Computed values

formula	case	functional	remark	equilibrium charge state with EF = E_VBM of GaN [e]	most stable defect charge when the Fermi energy is at the bottom of the GaN conduction band [e]
substitutional Se on the site of a threefold N with three Ga neighbours, near an interface of Si₃N₄ on polar GaN	distance from interface 2 1.0 Å, within GaN, (0001̄) N-face in contact with Si₃N₄	DFT (r2SCAN)	one site in one model; shallow levels aren't counted	2	0.00